Calculated properties

Crystal  System  Method  Remark  Result
low-density a-InGaZnO4 (ρ = 5.24 g/cm³)  Ga atom (with a share of the trapped electrons; neighbours O at 1.88, 1.90 and 1.91 Å; nearest metal Ga at 2.56 Å; 1.63 Å from the defect) at an O vacancy with one H 2.8 Å away (charge -1; as H on metal; the missing O was bonded to 2 Ga and 2 Zn; the metals nearest to the vacant site are Ga at 1.5 Å, Ga at 1.6 Å, Zn at 2.5 Å, Zn at 2.8 Å and Ga at 3.6 Å)  r2SCAN meta-GGA  not checked against measurements; a learned potential made the glass; metals trap two of the electrons, and in HSE06 such forms are almost never as stable as charge +1; without the cell's charged background, about 0.2 eV higher per unit of positive charge; with the core hole its sign may differ  initial-state Ga 1s core-level binding energy shift relative to the Ga average in the defect-free film 0.05 eV; defect-induced initial-state shift in the Ga 1s binding energy of the same atom -0.08 eV
Ga-Zn-O in the amorphous phase (Ga:Zn at. ratio 1:1)  Ga atom (bonded to 4 O; 3.39 Å from the defect) at an O vacancy holding two H (charge +2; as one H on metal and a hydroxyl; the missing O was bonded to 2 Ga and 1 Zn; nearest metals Ga at 1.8 Å, Zn at 2.2 Å, Ga at 2.9 Å, Zn at 3.1 Å and Ga at 3.2 Å)  r2SCAN meta-GGA  not checked against measurements; a learned potential made the glass; without the cell's charged background, about 0.2 eV higher per unit of positive charge; with the core hole its sign may differ  initial-state Ga 1s core-level binding energy shift relative to the Ga average in the defect-free film 0.21 eV; defect-induced initial-state shift in the Ga 1s binding energy of the same atom -0.01 eV
In-Ga-O in the amorphous phase (In:Ga at. ratio 1:5)  Ga atom (neighbours O at 1.90, 1.90, 1.95 and 2.05 Å; H at 1.66 Å; nearest metal Ga at 2.86 Å; 1.66 Å from the defect) at an O vacancy holding two H (charge 0; as two H on metals; the missing O was bonded to 3 Ga; nearest metals Ga at 2.0 Å, Ga at 2.1 Å, Ga at 2.5 Å, Ga at 3.4 Å and In at 3.5 Å)  r2SCAN meta-GGA  not checked against measurements; a learned potential made the glass; with the core hole its sign may differ  initial-state Ga 1s core-level binding energy shift relative to the Ga average in the defect-free film -0.07 eV; defect-induced initial-state shift in the Ga 1s binding energy of the same atom -0.12 eV
Ga-Zn-O in the amorphous phase (Ga:Zn at. ratio 2:1)  Ga atom (bonded to 5 O; 3.73 Å from the defect) at interstitial H (charge -1; as H on metal; nearest metals Ga at 1.6 Å, Ga at 2.5 Å, Zn at 2.6 Å, Ga at 2.9 Å and Ga at 3.1 Å)  r2SCAN meta-GGA  not checked against measurements; a learned potential made the glass; usually not the lowest form at this charge; without the cell's charged background, about 0.2 eV higher per unit of positive charge; with the core hole its sign may differ  initial-state Ga 1s core-level binding energy shift relative to the Ga average in the defect-free film -0.12 eV; defect-induced initial-state shift in the Ga 1s binding energy of the same atom -0.26 eV
In-Ga-O in the amorphous phase (In:Ga at. ratio 2:1)  Ga atom (bonded to 4 O; 3.71 Å from the defect) at interstitial H (charge -1; as H on metal; nearest metals Ga at 1.6 Å, In at 2.3 Å, In at 2.9 Å, In at 3.5 Å and In at 3.6 Å)  r2SCAN meta-GGA  not checked against measurements; a learned potential made the glass; usually not the lowest form at this charge; includes a lasting rearrangement of the glass; without the cell's charged background, about 0.2 eV higher per unit of positive charge; with the core hole its sign may differ  initial-state Ga 1s core-level binding energy shift relative to the Ga average in the defect-free film -0.29 eV; defect-induced initial-state shift in the Ga 1s binding energy of the same atom 0.12 eV
amorphous In-Ga-Zn oxide (In:Ga:Zn = 1:3:2)  Ga atom (bonded to 4 O; 3.47 Å from the defect) at interstitial H (charge +1; as a hydroxyl; nearest metals Zn at 2.5 Å, Zn at 2.5 Å, In at 2.6 Å, In at 2.7 Å and In at 2.8 Å)  r2SCAN meta-GGA  not checked against measurements; a learned potential made the glass; without the cell's charged background, about 0.2 eV higher per unit of positive charge; with the core hole its sign may differ  initial-state Ga 1s core-level binding energy shift relative to the Ga average in the defect-free film 0.19 eV; defect-induced initial-state shift in the Ga 1s binding energy of the same atom 0.08 eV
amorphous Ga-Zn oxide (Ga:Zn = 5:1)  Ga atom (bonded to 5 O; 3.23 Å from the defect) at interstitial H (charge -1; as H on metal; nearest metals Ga at 1.6 Å, Ga at 1.7 Å, Ga at 2.8 Å, Ga at 3.0 Å and Ga at 3.1 Å)  r2SCAN meta-GGA  not checked against measurements; a learned potential made the glass; usually not the lowest form at this charge; without the cell's charged background, about 0.2 eV higher per unit of positive charge; with the core hole its sign may differ  initial-state Ga 1s core-level binding energy shift relative to the Ga average in the defect-free film -0.05 eV; defect-induced initial-state shift in the Ga 1s binding energy of the same atom -0.06 eV
amorphous In-Ga-Zn oxide (In:Ga:Zn = 1:3:6)  Ga atom (bonded to 5 O; 3.18 Å from the defect) at interstitial H (charge -1; as a hydroxyl; nearest metals Zn at 2.6 Å, Zn at 2.6 Å, Zn at 2.6 Å, Ga at 2.6 Å and Zn at 2.8 Å)  r2SCAN meta-GGA  not checked against measurements; a learned potential made the glass; it may ionize in a larger cell; metals trap two of the electrons, and in HSE06 such forms are almost never as stable as charge +1; includes a lasting rearrangement of the glass; without the cell's charged background, about 0.2 eV higher per unit of positive charge; with the core hole its sign may differ  initial-state Ga 1s core-level binding energy shift relative to the Ga average in the defect-free film -0.02 eV; defect-induced initial-state shift in the Ga 1s binding energy of the same atom 0.12 eV
amorphous phase of In-Ga-Zn-O with 1:4:1 cation stoichiometry  Ga atom (bonded to 5 O; 3.50 Å from the defect) at interstitial H (charge +1; as a hydroxyl; nearest metals Ga at 2.4 Å, Zn at 2.5 Å, Ga at 3.1 Å, Ga at 3.2 Å and Ga at 3.3 Å)  r2SCAN meta-GGA  not checked against measurements; a learned potential made the glass; includes a lasting rearrangement of the glass; without the cell's charged background, about 0.2 eV higher per unit of positive charge; with the core hole its sign may differ  initial-state Ga 1s core-level binding energy shift relative to the Ga average in the defect-free film -0.05 eV; defect-induced initial-state shift in the Ga 1s binding energy of the same atom 0.02 eV
amorphous phase of In-Ga-Zn-O with 3:2:1 cation stoichiometry  Ga atom (bonded to 4 O; 3.04 Å from the defect) at an O vacancy (charge +2; the missing O was bonded to 1 In, 2 Ga and 1 Zn; nearest metals In at 2.3 Å, Ga at 2.3 Å, Ga at 2.4 Å, Zn at 2.9 Å and Ga at 3.0 Å)  r2SCAN meta-GGA  not checked against measurements; a learned potential made the glass; without the cell's charged background, about 0.2 eV higher per unit of positive charge; with the core hole its sign may differ  initial-state Ga 1s core-level binding energy shift relative to the Ga average in the defect-free film -0.09 eV; defect-induced initial-state shift in the Ga 1s binding energy of the same atom 0.11 eV
amorphous In-Ga-Zn oxide (In:Ga:Zn = 2:1:3)  Ga atom (bonded to 4 O; 3.99 Å from the defect) at an O vacancy holding two H (charge +2; as one H on metal and a hydroxyl; the missing O was bonded to 2 In and 2 Zn; nearest metals In at 2.1 Å, In at 2.2 Å, Zn at 2.6 Å, Zn at 3.1 Å and Zn at 3.2 Å)  r2SCAN meta-GGA  not checked against measurements; a learned potential made the glass; without the cell's charged background, about 0.2 eV higher per unit of positive charge; with the core hole its sign may differ  initial-state Ga 1s core-level binding energy shift relative to the Ga average in the defect-free film 0.28 eV; defect-induced initial-state shift in the Ga 1s binding energy of the same atom -0.02 eV
In-Ga-O in the amorphous phase (In:Ga at. ratio 1:2)  Ga atom (bonded to 4 O; 3.36 Å from the defect) at interstitial H (charge -1; as a hydroxyl; nearest metals Ga at 2.4 Å, In at 2.8 Å, Ga at 2.9 Å, Ga at 3.1 Å and Ga at 3.4 Å)  r2SCAN meta-GGA  not checked against measurements; a learned potential made the glass; metals trap two of the electrons, and in HSE06 such forms are almost never as stable as charge +1; without the cell's charged background, about 0.2 eV higher per unit of positive charge; with the core hole its sign may differ  initial-state Ga 1s core-level binding energy shift relative to the Ga average in the defect-free film 0.29 eV; defect-induced initial-state shift in the Ga 1s binding energy of the same atom -0.03 eV
amorphous form of Ga2O3  Ga atom (bonded to 5 O; to 4 O without the defect; 3.76 Å from the defect) at an O vacancy (charge 0; the missing O was bonded to 3 Ga; nearest metals Ga at 1.4 Å, Ga at 1.7 Å, Ga at 2.3 Å, Ga at 3.0 Å and Ga at 3.6 Å)  r2SCAN meta-GGA  not checked against measurements; a learned potential made the glass; with the core hole its sign may differ  initial-state Ga 1s core-level binding energy shift relative to the Ga average in the defect-free film 0.08 eV; defect-induced initial-state shift in the Ga 1s binding energy of the same atom 0.17 eV
amorphous phase of In-Ga-Zn-O with 2:1:2 cation stoichiometry  Ga atom (neighbours O at 1.86, 1.88, 1.90, 1.98 and 2.33 Å; nearest metal Zn at 2.85 Å), undefected host, quenched structure no. 5  r2SCAN meta-GGA  not checked against measurements; a learned potential made the glass  initial-state Ga 1s core-level binding energy shift relative to the Ga average in the defect-free film -0.11 eV
amorphous phase of In-Ga-Zn-O with 2:3:1 cation stoichiometry  Ga atom (bonded to 4 O; 3.08 Å from the defect) at interstitial H (charge +1; as a hydroxyl; nearest metals Zn at 2.3 Å, Ga at 2.6 Å, In at 2.6 Å, In at 2.7 Å and Ga at 2.9 Å)  r2SCAN meta-GGA  not checked against measurements; a learned potential made the glass; without the cell's charged background, about 0.2 eV higher per unit of positive charge; with the core hole its sign may differ  initial-state Ga 1s core-level binding energy shift relative to the Ga average in the defect-free film 0.08 eV; defect-induced initial-state shift in the Ga 1s binding energy of the same atom 0.04 eV
amorphous phase of In-Ga-Zn-O with 1:2:1 cation stoichiometry  Ga atom (bonded to 5 O; 4.00 Å from the defect) at an O vacancy with one H 2.4 Å away (charge -1; as H on metal; the missing O was bonded to 3 Ga; the metals nearest to the vacant site are Ga at 1.4 Å, Zn at 2.0 Å, Ga at 2.3 Å, Zn at 3.0 Å and Ga at 3.2 Å)  r2SCAN meta-GGA  not checked against measurements; a learned potential made the glass; metals trap two of the electrons, and in HSE06 such forms are almost never as stable as charge +1; without the cell's charged background, about 0.2 eV higher per unit of positive charge; with the core hole its sign may differ  initial-state Ga 1s core-level binding energy shift relative to the Ga average in the defect-free film 0.19 eV; defect-induced initial-state shift in the Ga 1s binding energy of the same atom 0.36 eV
amorphous In-Ga-Zn oxide (In:Ga:Zn = 1:1:2)  Ga atom (bonded to 4 O; 2.76 Å from the defect) at an O vacancy (charge +2; the missing O was bonded to 2 In, 1 Ga and 1 Zn; nearest metals In at 2.3 Å, Zn at 2.5 Å, Ga at 2.8 Å, In at 2.8 Å and Ga at 3.0 Å)  r2SCAN meta-GGA  not checked against measurements; a learned potential made the glass; without the cell's charged background, about 0.2 eV higher per unit of positive charge; with the core hole its sign may differ  initial-state Ga 1s core-level binding energy shift relative to the Ga average in the defect-free film 0.01 eV; defect-induced initial-state shift in the Ga 1s binding energy of the same atom 0.08 eV
Ga-Zn-O in the amorphous phase (Ga:Zn at. ratio 1:2)  Ga atom (bonded to 5 O; to 4 O without the defect; 3.19 Å from the defect) at an O vacancy (charge 0; the missing O was bonded to 1 Ga and 3 Zn; nearest metals Zn at 1.4 Å, Zn at 1.8 Å, Zn at 1.8 Å, Ga at 3.2 Å and Zn at 3.2 Å)  r2SCAN meta-GGA  not checked against measurements; a learned potential made the glass; includes a lasting rearrangement of the glass; with the core hole its sign may differ  initial-state Ga 1s core-level binding energy shift relative to the Ga average in the defect-free film 0.20 eV; defect-induced initial-state shift in the Ga 1s binding energy of the same atom 0.37 eV